DFT results

| Formula | Symmetry | Case | Method | Remark | Result |
|---|---|---|---|---|---|
| clean (001)-oriented monoclinic HfO2 surface | - | W atom (bonded to 6 F, and to O of the surface) of intact adsorbed WF6, at a coverage of 0.95/nm² | r²SCAN on r²SCAN+rVV10 geometries | the surface is metastable, as it has a lower form; at best metastable, as a reacted form is lower; a bond of the surface opens | Bader effective charge of tungsten in the ground state 3.22 e |
| an extra W atom in organosilicate glass (SiCOH) with CH2 as a quarter of its bridges | - | charge 0, mean over cells | r²SCAN | the glass is a bond-switching model | q_Bader(W) at the starting point of migration 1.69 e; total spin magnetic moment at the initial NEB endpoint 1.3 Bohr magnetons; first-neighbor distance of W at the starting point of the migration path 1.68 Å; initial-state strain energy of the glass matrix for migration 10.45 eV |
| cubic IrAl | Pm-3m, No. 221 | W diffusion via vacancies, substitutional on the Al site, paired with V_Al | r²SCAN | - | net Bader charge of the W atom in the transition state 1.18 e; W magnetic moment at the saddle point 0.69 Bohr magnetons; relaxation volume ΔV_rel at the transition state 8.0 Å3; minimum W-Ir distance at the transition state 2.29 Å |
| cubic ScAl | Pm-3m, No. 221 | W diffusion via vacancies, substitutional on the Al site, paired with V_Al | r²SCAN | - | net Bader charge of the W atom in the transition state -2.81 e; W magnetic moment at the saddle point 0.17 Bohr magnetons; relaxation volume ΔV_rel at the transition state 6.6 Å3; minimum W-Al distance at the transition state 2.56 Å; minimum W-Sc distance at the transition state 2.71 Å |
| cubic OsAl | Pm-3m, No. 221 | W diffusion via vacancies, substitutional on the Al site, paired with V_Al | r²SCAN | - | net Bader charge of the W atom in the transition state 1.01 e; W magnetic moment at the saddle point 0 Bohr magnetons; relaxation volume ΔV_rel at the transition state 4.7 Å3; minimum W-Os distance at the transition state 2.40 Å |
| hydroxyl-terminated hexagonal La2O3(0001) with a surface OH density of 10.0 nm⁻² | - | W atom (in F5W; bonded to 5 F, and to 2 O of the surface) of the adsorbed product of the step O-H* + WF6 → O-WF5* + HF, at a coverage of 0.83/nm² | r²SCAN on r²SCAN+rVV10 geometries | one of several forms of this termination; the surface is metastable, as it has a lower form; the product may have lower forms | Bader effective charge of tungsten in the ground state 3.20 e |
| OH/H-terminated AlN(10-10) (one OH on each top-layer Al, one H on each top-layer N) | - | W atom (in F5W; bonded to 5 F, and to O of the surface) of the adsorbed product of the step O-H* + WF6 → O-WF5* + HF, at a coverage of 1.08/nm² | r²SCAN on r²SCAN+rVV10 geometries | the surface is metastable, as it has a lower form; the product may have lower forms; less sure, as electrons probably drifted into a level that the hole pulls down | final-state partial charge on W from Bader analysis, including the charge of the core hole 3.21 e; Bader electrons gained by the adsorbate upon core-hole creation (overestimates the charge transfer) 0.47 |
| bare (110)-oriented tungsten surface | - | surface W atom (bonded to H and 10 W, and to Si of the adsorbate; level with the adsorbate-free surface's top heavy atom; one of 3 alike) beside the adsorbed product of the step SiH3* → SiH2* + H* (earlier: SiH4 dissociates at its bond to H), at a coverage of 0.88/nm² | r²SCAN on r²SCAN+rVV10 geometries | the product may have lower forms | Bader effective charge of tungsten in the ground state 0.14 e; final-state partial charge on W from Bader analysis, including the charge of the core hole -0.49 e; range of initial-state W 4f7/2 core-level shifts among like atoms (max − min) 0.37 eV |
| hydroxylated α-Al2O3(0001) surface with 15.3 bridging OH groups per nm² | - | W atom (in C10H24N3W; bonded to 3 N, and to 3 O of the surface) of the adsorbed product of the step O-H* + W(NtBu)2(NMe2)2 → O-W(NtBu)2(NMe2)* + HNMe2, at a coverage of 0.73/nm² | r²SCAN on r²SCAN+rVV10 geometries | the product may have lower forms | Bader effective charge of tungsten in the ground state 2.60 e; final-state partial charge on W from Bader analysis, including the charge of the core hole 2.37 e; Bader electrons gained by the adsorbate upon core-hole creation (overestimates the charge transfer) 0.28 |
| hexagonal dipalladium silicide | P-62m, No. 189 | additional atom of tungsten, on a Pd site, having kicked out the Pd atom | r²SCAN | - | QTAIM atomic charge q(W) 0.54 e; local magnetic moment on W 0 Bohr magnetons; trace of the relaxation volume tensor 21.0 Å3; shortest W-Si interatomic distance 2.47 Å; shortest W-Pd interatomic distance 2.82 Å |
| amorphous SiO2 surface at a coverage of 4.1 OH per nm² | - | W atom (in Cl4W; bonded to 4 Cl, and to 2 O of the surface) of the adsorbed product of the step O-H* + O-WCl5* → (O)2WCl4* + HCl (earlier: WCl6 binds at O-H and loses Cl as HCl), at a coverage of 0.69/nm² | r²SCAN on r²SCAN+rVV10 geometries | one small patch, and a learned potential made the glass; the surface is metastable, as it has a lower form; the product may have lower forms; less sure, as electrons probably drifted into a level that the hole pulls down | final-state partial charge on W from Bader analysis, including the charge of the core hole 2.43 e; Bader electrons gained by the adsorbate upon core-hole creation (overestimates the charge transfer) 0.47 |